DFT results

[DFT (PBE)] Al2PAs (P3m1), +3.6% shear strain between [0001] and [1-100] (remark: doubtful): CBM effective mass = 0.41 mₑ
[LAK] InAl3O6 (Cm, No. 8), using the InGa3O6 cell parameters: CBM effective mass = 0.35 mₑ
[DFT-LDA] anatase TiO2 (I41/amd): CBM effective mass = 0.54 mₑ [observed: electron mass 1 m_e (anatase, approximate)]
[DFT (PBEsol)] thallium tetrafluoroaluminate (I4/mcm, No. 140), +1.5% biaxial (110) strain at constant perpendicular cell length: CBM effective mass = 0.54 mₑ
[DFT (PBE)] Sn3GeS8, two-dimensional structure, +1% uniaxial strain along the shortest lattice vector: CBM effective mass = 0.41 mₑ
[GLLB-SC] Ge4SSe3 (Pm, No. 6): CBM effective mass = 0.27 mₑ
[DFT (PBEsol)] Sn2GeSiO8 (I-4, No. 82): CBM effective mass = 0.21 mₑ
[DFT (PBE)] Na3WN3 (Cc, No. 9), (010)-plane biaxial strain: +1%: CBM effective mass = 0.78 mₑ
[DFT (PBEsol)] Al4AsSb3 (Cm, No. 8), (010)-plane biaxial strain: -1.5%: CBM effective mass = 0.27 mₑ
[rev-vdW-DF2] W3MoS2Se6 (P3m1, No. 156): CBM effective mass = 0.53 mₑ
[r2SCAN meta-GGA] spinel MgRh2O4: CBM effective mass = 0.63 mₑ
[rev-vdW-DF2] B2NAs (Pmm2, No. 25): CBM effective mass = 0.47 mₑ
[DFT-LDA] Cs2Ge2Cl3Br3 (Cm, No. 8), (001)-plane biaxial strain: +2.4%: CBM effective mass = 0.12 mₑ
[rev-vdW-DF2] α-sodium molybdate, +1% [001] uniaxial strain, lateral dimensions fixed (remark: doubtful): CBM effective mass = 4.45 mₑ
[GLLB-SC] MgCd2HgSe4 (Pmm2), +3% uniaxial strain along [010]: CBM effective mass = 0.11 mₑ
[PBE+D3(BJ)] In2TeSe (Cm, No. 8), (001)-plane biaxial strain: -3.6%: CBM effective mass = 0.10 mₑ
[rSCAN] Ga3AlO6 (Cm), +3% shear strain between [100] and [010]: CBM effective mass = 0.28 mₑ
[DFT (PBE)] Al2InGaS6 (P-6m2, No. 187) (remark: doubtful: the gap is so narrow that the bands may be inverted): CBM effective mass = 0.07 mₑ
[revPBE] K2TaNbO6 (P4mm, No. 99), (001)-plane biaxial strain: -2% (remark: doubtful): CBM effective mass = 0.43 mₑ
[DFT-LDA] TaVO5 (Pmm2, No. 25), strained +3% in shear between [010] and [001]: CBM effective mass = 2.04 mₑ
[PBE+D3(BJ)] TaVSe5 (Pm, No. 6), +2% biaxial (001) strain at constant perpendicular cell length (remark: doubtful: the gap is so narrow that the bands may be inverted): CBM effective mass = 1.82 mₑ
[DFT (PBEsol)] Li2NaAs (Fm-3m): CBM effective mass = 0.29 mₑ
[DFT (PBEsol)] In2GaAlO6 (R3, No. 146), (0001)-plane biaxial strain: -3%: CBM effective mass = 0.25 mₑ
[r2SCAN meta-GGA] BaSr2Zr3O9 (P-3m1, No. 164): CBM effective mass = 0.51 mₑ
[LDA (VWN)] WMoS4 (P-6m2): CBM effective mass = 0.53 mₑ
[DFT (PBE)] HfSi2O6 (C222, No. 21), strained +1.2% in shear between [100] and [001]: CBM effective mass = 0.59 mₑ
[DFT (PBE)] Mg6S3Se2Te (P3m1, No. 156): CBM effective mass = 0.23 mₑ
[GLLB-SC] MgHgIn4S8 (F-43m, No. 216), +4.5% biaxial (110) strain at constant perpendicular cell length: CBM effective mass = 0.11 mₑ
[DFT (PBE)] MgZnO2 (Pmmn, No. 59): CBM effective mass = 0.25 mₑ
[optB86b-vdW] KBiZr2O6 (Pmm2) (remark: doubtful): CBM effective mass = 1.36 mₑ
[DFT (PBE)] Al3PAsSb (P3m1, No. 156), at p = 4 GPa: CBM effective mass = 0.33 mₑ
[DFT (PBE)] InGaO3 (Cm), -2.4% uniaxial strain along [010]: CBM effective mass = 0.18 mₑ